Calculated properties

1. gaseous SiCpH, name: (cyclopentadienyl)hydridosilicon: binary-encounter-Bethe (BEB) theory on G0W0 levels//ωB97X-D3(BJ) (remark: this method missed its lab check) peak total electron-impact ionization cross section 16.4 Å²
2. substitutional Br at the Mo site 1.7 Å below the Si-terminated (10-11) surface of hexagonal MoSi2, bromine relaxes away from the ideal site: r2SCAN+rVV10 on rescaled rev-vdW-DF2 geometries (remark: the same calculation in rev-vdW-DF2 missed its lab check on pure metals; a host atom moved far off its site; metastable, as a structure with a displaced host atom lies lower) substitution energy (Br taken from gaseous HBr minus ½ H2, Mo returned to solid Mo) 1.80 eV